According to ωB97X-D3(BJ), gaseous Re(NH2) (name: amidorhenium) has a distance between Re and N of 1.915 Å.